DFT results

AM05 run on scheelite hafnium germanate, Li incorporated on the Ge sublattice, 1 in 8 finished: computed maximum gap around the Fermi energy = 3.826 eV, computed energy separation between the highest filled and lowest empty states = 0.000 eV
HSE06+D3(BJ) run on WMo2S6 (Cm), neutral Mo vacancy, 36-atom cell finished: computed maximum gap around the Fermi energy = 0.468 eV, computed energy separation between the highest filled and lowest empty states = 0.435 eV